r²SCAN+rVV10 predicts that the reaction Al-O + H2 → Al-H + H-O of one molecule with one Al-O bond in amorphous-phase Zr2Al2O7 (at one 1.81 Å bond picked for a low transition state, with the attacked Al bonded to 5 O, and the leaving O to 1 Al and 2 Zr at angles of 101° and 125° to the bond, in the product) (remark: a learned potential made the glass; other bonds change too; the attacked bond doesn't fully break) has a Bader effective charge of the Al being attacked of 2.51 e, a q_Bader(leaving O) of -1.41 e, a q_Bader(attacking H of the molecule) of -0.75 e and a net Bader charge on the transferring H of 0.64 e.